Relaxed structures from a DFT study of the aqueous oxidation of the Si-H bond of SiH2(SiH3)-H (a cluster model of silicon) by H2SO5; 3 further explicit waters, its parts already together, one-step oxidation

They can include metastable forms and fragments. Learned potentials proposed many of the starting structures.

The reactants' complex (14 H, 8 O, 1 S and 2 Si atoms, singlet), relaxed in B3LYP-D4 in a continuum of water:
25
pbc="F F F"
Si -2.111 0.186 -2.049
Si -0.305 0.845 -3.399
H 0.571 -0.316 -3.709
O 1.736 -0.318 -0.808
O 2.086 0.207 0.485
S 1.341 1.669 0.757
O -0.09 1.42 0.575
O 1.888 2.611 -0.189
O 1.745 1.852 2.142
O 0.655 -0.248 3.815
O 0.191 -2.355 0.204
O -0.931 -0.71 1.874
H -3.135 -0.478 -2.901
H -1.7 -0.775 -0.998
H -2.746 1.366 -1.405
H 0.505 1.911 -2.763
H -0.835 1.374 -4.686
H 1.144 -1.072 -0.544
H -0.756 0.139 1.361
H 0.219 0.067 4.623
H 1.114 0.534 3.442
H -0.437 -2.771 -0.41
H 0.728 -3.08 0.565
H -0.532 -1.443 1.293
H -0.345 -0.616 2.723

The products' complex (14 H, 8 O, 1 S and 2 Si atoms, singlet), relaxed in B3LYP-D4 in a continuum of water:
25
pbc="F F F"
Si -0.64 -1.2 3.182
Si -1.477 0.68 2.051
H 2.241 -0.677 1.033
O 2.125 -0.986 0.121
O -1.228 0.552 0.364
S -1.573 -0.756 -0.523
O -1.53 -0.256 -1.889
O -0.51 -1.71 -0.216
O -2.884 -1.19 -0.08
O 2.153 0.85 -1.659
O 0.725 -0.256 -3.474
O 0.442 2.553 -0.762
H -0.78 -0.938 4.639
H -1.404 -2.423 2.835
H 0.796 -1.392 2.861
H -0.733 1.914 2.386
H -2.925 0.886 2.285
H 1.186 -1.281 0.063
H -0.256 1.95 -0.434
H 2.201 0.145 -0.909
H 1.65 0.391 -2.432
H -0.112 -0.348 -2.962
H 0.997 -1.162 -3.694
H 1.515 1.579 -1.322
H 0.023 3.075 -1.464
